Computed values

Q: What does rev-vdW-DF2 give for a substitutional In impurity at the Hf site (10-fold site) in tetragonal Hf3Te2 (I4/mmm) (1 out of 15)?
A: The density of states N(E) averaged over approximately E_F ± 0.4 eV is 0.564 states/eV per atom.

Task: estimate the DFT-HSE06 result for the (110) facet of orthorhombic Cd2ZnSSe2 (Cmc21) (film 18.6 angstroms in thickness).
Answer: computed E_g (direct) 1.733 eV

Q: What does DFT (LDA) give for the (11-20) surface of Cd3HgS2Se2 (R3m) (6.3 Å film)?
A: The electron affinity χ is 4.50 eV.

Q: What does DFT-PBEsol give for a substitutional Al impurity at the Ge site (next to 2 Ge and 8 Ti) in monoclinic Ti4TaGe3 (C2/c) (1 out of 12) (remark: doubtful: it relaxed to a cell whose proportions differ from the given one's by over 8%)?
A: The density of states N(E) averaged over approximately E_F ± 0.4 eV is 0.859 states/eV per atom.

Q: What does DFT-r2SCAN give for BaSi2 (R-3m)?
A: The cell parameter a is 4.024 angstrom and the unit cell dimension c is 33.98 angstrom.

Task: estimate the DFT-r2SCAN result for a substitutional Ag impurity at the Pt site in tetragonal LaPt4Au8 (I4/mmm) (x_Ag = 25%).
Answer: cell parameter a 9.268 angstrom, unit cell dimension c 5.668 angstrom, ⟨d⟩ from the doped site to its 10 NNs 2.814 angstrom and ΔV_atom/V_atom 0.795 %

Task: estimate the DFT-r2SCAN result for tetragonal Mg6InAl (P4/mmm).
Answer: cell parameter a 4.435 angstrom and unit cell dimension c 8.729 angstrom

Q: What does DFT-PBEsol give for rhombohedral KCuCl2 (R-3m)?
A: The computed E_g (direct) is 3.291 eV.